First-principles data

CuCs5As2 in R-3m, #166, (10-10) slab, 5.3 Å slab; PET-OMat-S+D3(BJ) (machine-learned potential); surface formation energy 0.27 J/m²